Simulation summary

Crystal  Symmetry  Case  Theory  Remark  Result
Y₈BTe₄S₃  R-3m  C replacing S, 1 in every 6 substituted  HSE12s  -  density of states within about 0.4 eV of the Fermi energy 0.286 states/eV per atom
L21 TaCo₂Al  -  Zn replacing Co, 1 in every 16 substituted  r²SCAN+rVV10  doubtful: the average over energy may be far from the value at the Fermi level itself, and can even change the other way  density of states within about 0.4 eV of the Fermi energy 0.227 states/eV per atom; spin polarisation in the vicinity of the Fermi level 59.04 %
211 MAX phase Nb₂AlC  -  Sb replacing Nb, 1 in every 16 substituted  DFT-PBEsol  -  density of states within about 0.4 eV of the Fermi energy 0.400 states/eV per atom
Mg₁₄YSn  P-6m2  neutral Mg-site vacancy (next to 12 Mg), periodic cell with 32 atoms  DFT-HSE06  -  density of states within about 0.4 eV of the Fermi energy 0.454 states/eV per atom
Au₂AgTe₄  C2/c  neutral N interstitial defect, periodic cell with 28 atoms  DFT-PBEsol  -  density of states within about 0.4 eV of the Fermi energy 0.394 states/eV per atom
ZrNbCu₂Si₄  P4mm  Ti replacing Zr, 1 in every 4 substituted  HISS  -  density of states within about 0.4 eV of the Fermi energy 0.153 states/eV per atom
TiAl₃  P6₃/mmc  neutral Al on the Ti site, periodic cell with 48 atoms  DFT (LDA)  -  density of states within about 0.4 eV of the Fermi energy 0.541 states/eV per atom
In₃Se₄  R-3m  Ti replacing In (3-fold site), 1 in every 12 substituted  BEEF-vdW  -  density of states within about 0.4 eV of the Fermi energy 0.287 states/eV per atom
L12 Ni₃Fe  -  Pd replacing Fe, 1 in every 8 substituted  OFR2  -  density of states within about 0.4 eV of the Fermi energy 0.833 states/eV per atom; spin polarisation in the vicinity of the Fermi level -58.60 %; M_tot per cell 36.44 μB; maximum site-projected spin moment 2.981 μB
Hf₃MnN  Cmcm  -  DFT-r2SCAN  -  density of states within about 0.4 eV of the Fermi energy 0.793 states/eV per atom
CrW₅Pt₂  P-4m2  -  DFT-r2SCAN  -  density of states within about 0.4 eV of the Fermi energy 0.803 states/eV per atom; spin polarisation in the vicinity of the Fermi level -4.25 %; maximum site-projected spin moment 2.227 μB
Ba₅SbP₂  Fmmm  -  DFT-HSE06  -  density of states within about 0.4 eV of the Fermi energy 0.433 states/eV per atom
Sn2Ge3  C2/m  Sb substituting for Ge (site 2 of 3), 1 in 18  HISS  -  density of states within about 0.4 eV of the Fermi energy 0.145 states/eV per atom
W₈Ge₂GaSi₁₃  Cm  middle pair  optB88-vdW  -  density of states within about 0.4 eV of the Fermi energy 0.205 states/eV per atom
HfTa₃V₈  P3m1  -  r²SCAN+SOC  -  density of states within about 0.4 eV of the Fermi energy 1.170 states/eV per atom
FeGa5  I4/mcm  Co substituting for Fe, 1 in 8  DFT-r2SCAN  -  density of states within about 0.4 eV of the Fermi energy 0.409 states/eV per atom; spin polarisation in the vicinity of the Fermi level -36.68 %; maximum site-projected spin moment 1.824 μB
BaInO₃  Pm-3m  neutral Ba on the In site, periodic cell with 35 atoms  optPBE-vdW  -  density of states within about 0.4 eV of the Fermi energy 0.660 states/eV per atom
YPdZnGe₂  I-4m2  Sb replacing Ge, 1 in every 10 substituted  DFT-r2SCAN  -  density of states within about 0.4 eV of the Fermi energy 0.211 states/eV per atom
CaCu₂Si  P6₃/mmc  Pt replacing Cu, 1 in every 16 substituted  DFT-r2SCAN  -  density of states within about 0.4 eV of the Fermi energy 0.330 states/eV per atom
Hf₂Ti₃Rh  R-3m  neutral Hf on the Ti site, periodic cell with 24 atoms  GAM  -  density of states within about 0.4 eV of the Fermi energy 1.285 states/eV per atom
NiSn₄Sb₅  Fmmm  -  vdW-DF2  -  density of states within about 0.4 eV of the Fermi energy 0.570 states/eV per atom
Ir2AuZn4  Cmmm  Ga substituting for Zn (11-fold site), 1 in 16  DFT-r2SCAN  -  density of states within about 0.4 eV of the Fermi energy 0.258 states/eV per atom
Ag₉Ga₂Sn₁₆  Cm  large pair separation  optPBE-vdW  -  density of states within about 0.4 eV of the Fermi energy 0.405 states/eV per atom
Mg4RhAu2Ag  R-3m  neutral Rh-on-Mg antisite (next to 3 Ag, 4 Au, 6 Mg and 1 Rh), 32-atom cell  TPSS  -  density of states within about 0.4 eV of the Fermi energy 0.395 states/eV per atom
Mg5Pd2Cu  Pbam  Al substituting for Mg (13-fold site), 1 in 20  SG4  -  density of states within about 0.4 eV of the Fermi energy 0.339 states/eV per atom
RbO₈  C2/m  neutral Rb-site vacancy, periodic cell with 36 atoms  DFT-PBEsol  doubtful: the average over energy may be far from the value at the Fermi level itself, and can even change the other way  density of states within about 0.4 eV of the Fermi energy 0.336 states/eV per atom
AgCu₄Sn  F-43m  neutral Cu-site vacancy, periodic cell with 24 atoms  DFT-r2SCAN  -  density of states within about 0.4 eV of the Fermi energy 0.367 states/eV per atom
Ti₃Co₂Pd₂As₄  Pm  Au replacing Pd (10-fold site), 1 in every 6 substituted  DFT-r2SCAN  -  density of states within about 0.4 eV of the Fermi energy 0.605 states/eV per atom
BaPtPdIn2  P4/nmm  -  DFT-PBEsol  -  density of states within about 0.4 eV of the Fermi energy 0.552 states/eV per atom
MnAl  Pm-3m  Be replacing Mn, x_Be = 6.25%  vdW-DF-cx  -  density of states within about 0.4 eV of the Fermi energy 0.969 states/eV per atom; spin polarisation in the vicinity of the Fermi level -69.53 %; M_tot per cell 27.17 μB; maximum site-projected spin moment 2.060 μB
Ti₂WSi₂  P4/mbm  neutral Ti-site vacancy, periodic cell with 30 atoms  DFT-PBEsol  -  density of states within about 0.4 eV of the Fermi energy 0.473 states/eV per atom
SnGe₄Si  P1  neutral Sn-site vacancy (next to 4 Ge), periodic cell with 24 atoms  DFT-HSE06  -  density of states within about 0.4 eV of the Fermi energy 0.111 states/eV per atom